First-principles data

Calculations on an O atom (bonded to 4 In at 2.13 to 2.29 Å) (the higher in coupling of 2 such) in amorphous In-Ga-Zn oxide (In:Ga:Zn = 4:1:1) (defect-free, quenched sample 4) with HSE06 on r²SCAN geometries (remark: such values missed their lab check; a learned potential made the glass) yield a ¹⁷O quadrupolar coupling constant C_Q of 1.28 MHz.
Calculations on Hf₀.₅Zr₀.₅O₂ (polar orthorhombic, Pca2_1) co-doped with Al on 6.25% and Ga on 6.25% of cation sites, with charge-compensating vacancies on 3.12% of the O sublattice (stress-free, one quasi-random Hf14Zr14Al2Ga2O62 cell) with DFT-LDA (remark: not checked against measurements) yield a theoretical bandgap energy (counting any defect levels) of 3.83 eV.
With HSE06 hybrid DFT, we obtain for fluorine substituting for oxygen in amorphous indium gallium zinc oxide (In:Ga:Zn = 2:2:1) (at an O site originally bonded to Ga at 1.87 Å, Ga at 1.90 Å, In at 2.33 Å) (remark: a learned potential made the glass; not checked against measurements; one site in one model) a (1-/1+) thermodynamic transition level below the conduction band edge of -1.05 eV.
Calculations on the [Sn(NH₂OH)(OH)₄(H₂O)] species in an aqueous medium (distorted octahedral, singlet, ligand bound by 1 amine N, protonated at O on N; ligand, in any protonation state: hydroxylamine) with B3LYP-D4/C-PCM with no outer waters yield a highest harmonic vibrational frequency of 3809 cm-1.
With PBE0-D3(BJ) on r²SCAN+rVV10 geometries, we obtain for one H2O molecule in HfAl₂O₅ (amorphous) (at one cell's lowest site, centred 2.27 Å from the nearest atom of the undisturbed glass, closest contact H to O 1.44 Å) (remark: not checked against measurements; a learned potential made the glass; for the intact gas, which may also react with the glass) a dissolution energy (referenced to the free gas, negative if favorable) of -0.39 eV.
With rev-vdW-DF2, we obtain for the surface reaction SiH_ad → H_ad + Si_ad on Mo(110) in the presence of 10.7 preadsorbed F per nm² (1.12 nm² cell) (remark: this method missed its lab check on clean surfaces' barriers; the layer has a lower arrangement that the search missed; the layer rearranges into a higher form than its reference, and a lower one may exist; the saddle is mainly another motion than the bond's breaking) a change in transition-state energy from the clean surface, with both energies relative to the gas of 0.28 eV.
Calculations on the reaction Al* + F* + SiCl4(g) → AlCl* + SiFCl3(g) at the added Al atom (originally bonded to 5 F) on α-AlF₃(011̄2) + 1 AlF₃ (1.92 nm² cell) with RPBE//r²SCAN+rVV10 (remark: not checked against measurements) yield a reaction energy of the ligand's uptake of -0.16 eV.
With HSE06 hybrid DFT, we obtain for a Si dangling bond (backed by three Si) near the interface of HfO2/SiO2 on Si(001) (model 2) (0.8 Å into the Si from interface 1, the upper (001) face of Si against SiO2) (remark: one site in one model; this method failed its lab check) a charge transition level above the Si VBM for 0 → -1, at the fixed geometry of the initial charge state of 1.16 eV, an E(q = -1, geometry of q = 0) − E(q = -1, relaxed geometry) of 0.35 eV, a charge transition level above the Si VBM for -1 → 0, at the fixed geometry of the initial charge state of 0.33 eV, an E(q = 0, geometry of q = -1) − E(q = 0, relaxed geometry) of 0.48 eV and an offset ΔQ of the potential energy minima in the configuration coordinate diagram, 0/-1 of 4.9 amu^½ Å.
Calculations on nonstoichiometric wurtzite-type ZnO in which 6.25% of the oxygen positions are left empty and uncompensated (stress-free, Zn48O45 cell, lowest unconstrained path found for polarization reversal in 48 formula units) with DFT (PBEsol) (remark: not checked against measurements) yield a ferroelectric switching barrier of 55.9 meV per formula unit.
Calculations on gaseous GeH(OMe)3 (name: trimethoxygermane) with ωB97X-D3(BJ) yield a zero point energy (ZPE) of 3.685 eV.
With PBEsol on r²SCAN geometries, we obtain for Pt at the Si position (Pt_Si) in CoSi₂ (cobalt silicide) (space group Fm3̄m, no. 225) (rich limits set by the pure elements or spontaneous vacancies, ignoring other compounds) (remark: not checked against measurements) a solution energy of Pt under Co-rich conditions, relative to bulk Pt of 0.27 eV and a solution energy of Pt under Si-rich conditions, relative to bulk Pt of 1.14 eV.
With r2SCAN meta-GGA, we obtain for Cd replacing W at the peak of the γ-surface path for a 1/2[111̄] displacement on (112) in W (space group Im3̄m, no. 229) (remark: not checked against measurements; the reference site may not be converged) a segregation energy at the site closest to the fault plane (negative = bound) of -1.043 eV.